Q: What does rev-vdW-DF2 give for the reaction RuO(tmm)* → Ru(tmm)* + O* on Ru(10-11) (tmm: trimethylenemethane) (remark: this method missed its lab check)?
A: The activation barrier from the adsorbed reactant is 0.54 eV.

Q: What does rev-vdW-DF2 give for splitting of Mo(PF3)3* into co-products Mo(PF3)2* and PF3* on the (110) face of molybdenum (remark: this method missed its lab check; the saddle is mainly another motion than the bond's breaking)?
A: The activation barrier from the adsorbed reactant is 0.37 eV.

Task: estimate the RPBE//rev-vdW-DF2 result for decomposition of surface-bound Rh(cyclo-C(CHCH3)CHCHCHCH) to adsorbed Rh and adsorbed cyclo-C(CHCH3)CHCHCHCH on rhodium (211) (remark: close to its periodic image, so may depend on the cell's size).
Answer: activation barrier from the adsorbed reactant 0.53 eV